Computed values

With PBEsol + Boltzmann transport, we obtain for orthorhombic LuCu2 [Imma, orthorhombic] (remark: the same calculation in r2SCAN missed its lab check) an electron-phonon resistivity at 373 K along [100] of 15.6 μΩ-cm, a phonon-limited electrical resistivity along b at 373 K of 24.3 μΩ-cm, a ρc(373 K), phonon-limited of 31.2 μΩ-cm and a phonon-limited electrical resistivity at 373 K, averaged over directions of 21.9 μΩ-cm.